W3MoTcN3 (P3m1) by DFT (r2SCAN) => magnetization M 0.00 Bohr magnetons per atom